* MnPt7Ge2 in I4/mmm: r2SCAN unsigned on-site spin magnetic moment (Mn, w/ SOC) 4.17 Bohr magnetons
* AgPuO4 in C2/m: r²SCAN+U unsigned on-site spin magnetic moment (Ag, w/ SOC) 0.18 Bohr magnetons, unsigned on-site spin magnetic moment (Pu, w/ SOC) 1.49 Bohr magnetons, unsigned on-site spin magnetic moment (O, w/ SOC) 0.11 Bohr magnetons
* LiMgPdSn-type TiFeCoSn: r2SCAN unsigned on-site spin magnetic moment (Fe, w/ SOC) 1.78 Bohr magnetons, unsigned on-site spin magnetic moment (Co, w/ SOC) 1.29 Bohr magnetons
* PbCu(CO3)2 in P-1: r2SCAN unsigned on-site spin magnetic moment (Cu, w/ SOC) 0.70 Bohr magnetons
* Co3Rh2Ir4 in C2/m: r2SCAN unsigned on-site spin magnetic moment (Co, w/ SOC) 2.05 Bohr magnetons, unsigned on-site spin magnetic moment (Rh, w/ SOC) 0.21 Bohr magnetons, total spin moment (SOC included) 7.18 μB per formula unit
* Tl3WF6 in C2/m: r²SCAN+U unsigned on-site spin magnetic moment (W, w/ SOC) 1.48 Bohr magnetons, total spin moment (SOC included) 2.96 μB per formula unit
* Rb2PuCl6 in P6_3mc: r²SCAN+rVV10 unsigned on-site spin magnetic moment (Pu, w/ SOC) 3.65 Bohr magnetons, total spin moment (SOC included) 3.84 μB per formula unit
* Na2LiNpBr6 in R3: r²SCAN+rVV10 unsigned on-site spin magnetic moment (Np, w/ SOC) 3.62 Bohr magnetons, total spin moment (SOC included) 3.88 μB per formula unit
* K2Np2S5 in Cmce: r2SCAN unsigned on-site spin magnetic moment (Np, w/ SOC) 2.80 Bohr magnetons, total spin moment (SOC included) 5.74 μB per formula unit
* CoPt5 in C2/m: r2SCAN unsigned on-site spin magnetic moment (Co, w/ SOC) 2.29 Bohr magnetons, unsigned on-site spin magnetic moment (Pt, w/ SOC) 0.27 Bohr magnetons, total spin moment (SOC included) 3.51 μB per formula unit
* Li3Ca2OsO6 in C2/m: r2SCAN unsigned on-site spin magnetic moment (Os, w/ SOC) 1.37 Bohr magnetons
* Zn2MnSbO6 in P2_1/m: r²SCAN+U unsigned on-site spin magnetic moment (Mn, w/ SOC) 3.37 Bohr magnetons
* Ca2CuTeO6 in P2_1/c: r²SCAN+U unsigned on-site spin magnetic moment (Cu, w/ SOC) 0.73 Bohr magnetons
* Sr2LuUO6 in Fm-3m: r²SCAN+U unsigned on-site spin magnetic moment (U, w/ SOC) 0.82 Bohr magnetons
* Li2CeNpF8 in I-4: r²SCAN+U unsigned on-site spin magnetic moment (Ce, w/ SOC) 0.94 Bohr magnetons, unsigned on-site spin magnetic moment (Np, w/ SOC) 3.36 Bohr magnetons
* Li2UPuN4 in I-4m2: r2SCAN unsigned on-site spin magnetic moment (Pu, w/ SOC) 3.28 Bohr magnetons, total spin moment (SOC included) 3.81 μB per formula unit
* Ag3Cd2PuO6 in C2/m: r2SCAN unsigned on-site spin magnetic moment (Pu, w/ SOC) 2.62 Bohr magnetons
* Ca2RhPuO6 in P2_1/c: r²SCAN+U unsigned on-site spin magnetic moment (Pu, w/ SOC) 2.69 Bohr magnetons, total spin moment (SOC included) 2.86 μB per formula unit
* TlAg2NiF8 in P2/m: r²SCAN+U unsigned on-site spin magnetic moment (Ag, w/ SOC) 0.31 Bohr magnetons, unsigned on-site spin magnetic moment (Ni, w/ SOC) 1.71 Bohr magnetons
* Rb3Ni2PaO6 in C2/m: r²SCAN+U unsigned on-site spin magnetic moment (Ni, w/ SOC) 1.71 Bohr magnetons, total spin moment (SOC included) 3.99 μB per formula unit
* KBaPuBr6 in P4_2nm: r²SCAN+U unsigned on-site spin magnetic moment (Pu, w/ SOC) 4.66 Bohr magnetons, total spin moment (SOC included) 4.86 μB per formula unit
* CaPbCoF6 in P-31c: r²SCAN+U unsigned on-site spin magnetic moment (Co, w/ SOC) 2.65 Bohr magnetons
* K4NpO5 in P-1: r²SCAN+U unsigned on-site spin magnetic moment (Np, w/ SOC) 0.96 Bohr magnetons
* Fr3RbHg2F9 in P-3m1: r2SCAN unsigned on-site spin magnetic moment (Hg, w/ SOC) 0.16 Bohr magnetons, total spin moment (SOC included) 0.97 μB per formula unit
* K3MnRe2O9 in P-3m1: r²SCAN+U unsigned on-site spin magnetic moment (Mn, w/ SOC) 4.16 Bohr magnetons, unsigned on-site spin magnetic moment (Re, w/ SOC) 0.13 Bohr magnetons, total spin moment (SOC included) 4.11 μB per formula unit
* La2MnPt3Si4 in P-4m2: r2SCAN unsigned on-site spin magnetic moment (Mn, w/ SOC) 3.64 Bohr magnetons
* Sr4GdBiO8 in P2/m: r2SCAN unsigned on-site spin magnetic moment (Gd, w/ SOC) 6.82 Bohr magnetons
* K5AmMo4O16 in P2/m: r2SCAN unsigned on-site spin magnetic moment (Am, w/ SOC) 5.23 Bohr magnetons, total spin moment (SOC included) 5.84 μB per formula unit
* Mo2CoPt8 in C2/m: r2SCAN unsigned on-site spin magnetic moment (Co, w/ SOC) 2.18 Bohr magnetons, total spin moment (SOC included) 2.29 μB per formula unit
* Rb2WF7 in C2/c: r²SCAN+U unsigned on-site spin magnetic moment (W, w/ SOC) 0.46 Bohr magnetons, total spin moment (SOC included) 0.98 μB per formula unit
* Tl2NpO2Cl4 in C2/m: r²SCAN+rVV10 unsigned on-site spin magnetic moment (Np, w/ SOC) 0.75 Bohr magnetons, total spin moment (SOC included) 0.93 μB per formula unit
* HfMnRhPt in I-4m2: r2SCAN unsigned on-site spin magnetic moment (Mn, w/ SOC) 4.16 Bohr magnetons, unsigned on-site spin magnetic moment (Rh, w/ SOC) 0.33 Bohr magnetons, unsigned on-site spin magnetic moment (Pt, w/ SOC) 0.16 Bohr magnetons, total spin moment (SOC included) 4.74 μB per formula unit